Calculated properties

BaPd (010) [Cmcm]/La (111) [Fm-3m] stack
functional: r2SCAN+rVV10
interface separation energy: 0.896 J/m^2
minimum atom–atom distance between film and substrate: 2.79 Å
interfacial contact potential: -1.25 eV

Cmcm ZrSi2(010) on F-43m ZnS(100), fit 2
functional: r2SCAN+rVV10 with HSE06 band edges
remark: this method failed a lab check: a barrier's change between two metals on one substrate
n-SBH: 1.18 eV
p-SBH: 2.23 eV

bilayer ThS3
functional: r2SCAN+rVV10
remark: this method failed a lab check: work of separation
separation work: 0.279 J/m^2

Ni3Sn4 (001) [C2/m]/BaZrO3 (100) [Pm-3m] stack
functional: r2SCAN+rVV10
remark: this method failed a lab check: work of separation
interface separation energy: 0.908 J/m^2

tetragonal BaCdPF (P4/nmm)
functional: an estimate of the branch point (r2SCAN+rVV10)
E_CNL − E_V: 0.07 eV

GaP (110) [F-43m]/InGaN2 (100) [Pmc21] [wurtzite (11-20)] heterostructure
functional: r2SCAN+rVV10 with HSE06 band edges
valence band offset E_v(GaP) − E_v(InGaN2): 0.285 eV
conduction band offset E_c(GaP) − E_c(InGaN2): 0.903 eV

MgBe2N2 (10-11) [P-3m1]/MgO (100) [Fm-3m] stack
functional: r2SCAN+rVV10
interface separation energy: 1.70 J/m^2
minimum atom–atom distance between film and substrate: 1.70 Å
dipole-induced potential shift at the interface: 1.34 eV

KMgF3 (100) [Pm-3m]/La2O2Te (101) [I4/mmm] stack, fit 2
functional: r2SCAN+rVV10
interface separation energy: 1.01 J/m^2
minimum atom–atom distance between film and substrate: 2.04 Å
dipole-induced potential shift at the interface: 0.900 eV

R-3c AlF3(01-12) on Fm-3m RbI(110)
functional: r2SCAN+rVV10
interface separation energy: 0.446 J/m^2
minimum atom–atom distance between film and substrate: 2.80 Å
dipole-induced potential shift at the interface: 2.09 eV

triclinic Li7CuTe2O10 (P-1)
functional: an optimally tuned hybrid (PBE-based, with a spin-orbit correction)
theoretical lowest direct band gap minus fundamental band gap from the optimally tuned hybrid: 0.11 eV

hexagonal Ti8Ga4N (P63/mmc)
functional: DFT-r2SCAN
enthalpy of formation: -0.53 eV atom⁻¹

film of Pt3Sb on HfO2
functional: DFT-r2SCAN
remark: a learned potential made the glass
work function of the metal surface exposed by separating the interface: 4.77 eV
unrelaxed W_ad: 0.720 J/m^2

In0.375Ga0.625As0.875Sb0.125/In0.125Al0.0625Ga0.8125As0.5625Sb0.4375 heterojunction on a (001) InP substrate
functional: HSE06+SOC
conduction band offset E_c(In0.125Al0.0625Ga0.8125As0.5625Sb0.4375) − E_c(In0.375Ga0.625As0.875Sb0.125): 0.352 eV
valence band offset E_v(In0.375Ga0.625As0.875Sb0.125) − E_v(In0.125Al0.0625Ga0.8125As0.5625Sb0.4375): -0.153 eV
theoretical E_g(In0.375Ga0.625As0.875Sb0.125): 0.502 eV
theoretical E_g(In0.125Al0.0625Ga0.8125As0.5625Sb0.4375): 0.700 eV

InAs (110)–IrO2 interface
functional: DFT-r2SCAN
interfacial energy γ: -1.39 J/m^2

W (110) in contact with BeO (10−10) (wurtzite type)
functional: r2SCAN+rVV10
interface spacing: 2.26 Å

Au/Co
functional: DFT-r2SCAN
interface energy: 0.851 J/m^2
ideal work of adhesion: 2.42 J/m^2

Ti (10-11) contact to GeS monolayer
functional: r2SCAN+rVV10 with HSE06 band edges
remark: the sheet didn't stay whole; this method failed a lab check: a barrier's change between two contacts, against spectra
n-SBH: 1.22 eV
p-SBH: 1.18 eV

NaF (100) [Fm-3m]/RbLuSe2 (10-14) [R-3m] heterostructure
functional: r2SCAN+rVV10 with HSE06 band edges
valence band offset E_v(NaF) − E_v(RbLuSe2): -5.09 eV
conduction band offset E_c(NaF) − E_c(RbLuSe2): 1.09 eV

tetragonal Mg3Al2SnTe8 (P-4)
functional: r2SCAN+rVV10
crystallographic density D_x: 4.52 g/cc
decomposition energy (negative if stable): 44 meV per atom
cohesive energy: 3.24 eV atom⁻¹

CaF2 (110) [Fm-3m]/LaAlO3 (110) [Pm-3m] stack, fit 2
functional: r2SCAN+rVV10
interface separation energy: 1.04 J/m^2
minimum atom–atom distance between film and substrate: 1.88 Å
dipole-induced potential shift at the interface: -2.16 eV

β-(In0.125Ga0.875)2O3/β-(Al0.75Ga0.25)2O3 heterojunction on a (010) β-Al1.25In0.25Ga0.5O3 substrate
functional: a dielectric-dependent hybrid+SOC
remark: this method failed a lab check: barrier for holes
valence band offset E_v(β-(In0.125Ga0.875)2O3) − E_v(β-(Al0.75Ga0.25)2O3): 0.137 eV

P4/nmm LaOCl(001) on P4/nmm LaOBr(001)
functional: r2SCAN+rVV10 with HSE06 band edges
valence band offset E_v(LaOCl) − E_v(LaOBr): -0.440 eV
conduction band offset E_c(LaOCl) − E_c(LaOBr): 0.138 eV

tetragonal ditantalum silicide (Ta2Si) (I4/mcm)
functional: DFT-r2SCAN
atomic volume: 16.0 Å3/atom

NaBr (100) [Fm-3m]/CuCrO2 (1-102) [R-3m] stack
functional: r2SCAN+rVV10
interface separation energy: 0.446 J/m^2
minimum atom–atom distance between film and substrate: 2.74 Å
dipole-induced potential shift at the interface: -0.486 eV

Mo (110) in contact with TiO2 (101) (rutile structure)
functional: r2SCAN+rVV10
remark: this method failed a lab check: a work of adhesion's change between two substrates
work of interfacial separation per unit area: 2.50 J/m^2
work of adhesion W_ad (at most 2γ_metal): 2.50 J/m^2
Young contact angle θ_Y: 105 °

Ho (0001) [P63/mmc]/GaN (0001)A [P63mc], fit 2
functional: r2SCAN+rVV10 with HSE06 band edges
remark: this method failed a lab check: a barrier's change between two metals on one substrate; 4f levels left out
n-SBH: 1.26 eV
p-SBH: 1.94 eV

GdAlO3 (100) [Pnma]/BeSe (110) [F-43m] heterostructure
functional: r2SCAN+rVV10 with HSE06 band edges
remark: 4f levels left out
valence band offset E_v(GdAlO3) − E_v(BeSe): -3.05 eV
conduction band offset E_c(GdAlO3) − E_c(BeSe): 0.450 eV

F-43m GaSb(110) on Fm-3m PbSe(110)
functional: r2SCAN+rVV10 with HSE06 band edges
valence band offset E_v(GaSb) − E_v(PbSe): 0.634 eV
conduction band offset E_c(GaSb) − E_c(PbSe): 0.938 eV

F-43m ZnSe(110) on P63mc InN(11-20)
functional: r2SCAN+rVV10 with HSE06 band edges
valence band offset E_v(ZnSe) − E_v(InN): 0.445 eV
conduction band offset E_c(ZnSe) − E_c(InN): 2.10 eV

F-43m CuI(100) on Fd-3m Si(100)
functional: r2SCAN+rVV10 with HSE06 band edges
valence band offset E_v(CuI) − E_v(Si): -0.180 eV
conduction band offset E_c(CuI) − E_c(Si): 1.26 eV

Fm-3m NaCl(100) on Cmcm TlI(111)
functional: r2SCAN+rVV10 with HSE06 band edges
valence band offset E_v(NaCl) − E_v(TlI): -2.03 eV
conduction band offset E_c(NaCl) − E_c(TlI): 2.41 eV

ZnInNS (Pna21)
functional: DFT-r2SCAN
net magnetic moment μ: 0.00 μB/atom